Simulation summary

the reaction Mo(CH2CHCH2)4* → Mo(CH2CHCH2)3(CH2CHCH)* + H* on Mo(110) precovered with 11.4 H per nm², 1.75 nm² cell / harmonic transition-state theory on rev-vdW-DF2 (remark: this method missed its lab check on clean surfaces' barriers; any barrier to entering the layer is left out; may be too fast, as any rise to the separated fragments isn't counted) / log10(reaction probability per collision from the gas) at 300 °C, site blocking by the layer ignored: 0.0
the reaction Si2H6* → 2 SiH3* on Ru(0001) precovered with 1.9 acac per nm², 1.59 nm² cell, acac: acetylacetonate / harmonic transition-state theory on optB88-vdW//rev-vdW-DF2 (remark: the same calculation in rev-vdW-DF2 missed its lab check on clean surfaces' barriers; the barrier may be too high, as the path starts above the reactants' lowest state; an earlier saddle may be higher) / log10(reaction probability per collision from the gas) at 300 °C, site blocking by the layer ignored: 0.0